DFT results

ThTi2O6 in C2/c, no. 15 / r2SCAN / density: 6.43 g/cm³ / cohesive energy: 7.21 eV/atom; vs experiment: density 6.462 g/cm³ (α, single crystal, from lattice constants, X-ray)
Cd2SiO4 in Fddd, no. 70 / r2SCAN / density: 6.01 g/cm³ / energy above competing phases: -13 meV/atom / cohesive energy: 4.65 eV/atom
Li2Hf4Sb4ON in P2/m, no. 10 / r2SCAN / density: 8.94 g/cm³ / cohesive energy: 4.82 eV/atom / states at Fermi level: 0.306 per eV per atom
Be2SnSiAs4 in C2, no. 5 / r2SCAN+rVV10 / density: 4.74 g/cm³ / energy above competing phases: 8 meV/atom / cohesive energy: 3.81 eV/atom